Formula & Case & Method & Result \\
\hline
gas-phase silylation TS for Ta(CH3O)5 + Si2H6 → Ta(CH3O)4(SiH3) + SiH3OCH3 & singlet path & ωB97X-D3(BJ) & magnitude of ν_imag 179 cm-1; length of the extra tantalum-hydrogen bond connecting the two reaction partners 2.27 angstrom; order of the additional tantalum-hydrogen bond between the two reacting species from Mayer analysis 0.18; Hirshfeld fragment charge (first reactant) 0.21 e \\
gas-phase protonolysis TS for TaI5 + CH3CH2OH → Ta(CH3CH2O)I4 + HI & singlet path & ωB97X-D3(BJ) & magnitude of ν_imag 896 cm-1; Hirshfeld fragment charge (first reactant) -0.04 e \\
gas-phase protonolysis TS for Al(C2H5)2I + HI → Al(C2H5)I2 + C2H6 & singlet path & ωB97X-D3(BJ) & magnitude of ν_imag 577 cm-1; length of the extra aluminum-hydrogen bond connecting the two reaction partners 1.93 angstrom; order of the additional aluminum-hydrogen bond between the two reacting species from Mayer analysis 0.13; Hirshfeld fragment charge (first reactant) -0.09 e \\
gas-phase silylation TS for GeH4 + SiH2Cl2 → GeH3SiHCl2 + H2 & singlet path & ωB97X-D3(BJ) & magnitude of ν_imag 1309 cm-1; length of the extra hydrogen-silicon bond connecting the two reaction partners 1.59 angstrom; order of the additional hydrogen-silicon bond between the two reacting species from Mayer analysis 0.43; Hirshfeld fragment charge (first reactant) 0.13 e \\